Rb2CdF4 (I4/mmm): calculated and measured properties

### Lattice constant c
| source | value | notes |
|---|---|---|
| DFT (r2SCAN) | 13.9 Å | calculated |
| hybrid DFT (HSE06) | 14 Å | calculated |
| measured | 13.98 Å | K2NiF4 type |

### Lattice constant a
| source | value | notes |
|---|---|---|
| hybrid DFT (HSE06) | 4.447 Å | calculated |
| DFT (r2SCAN) | 4.41 Å | calculated |
| measured | 4.414 Å | K2NiF4 type |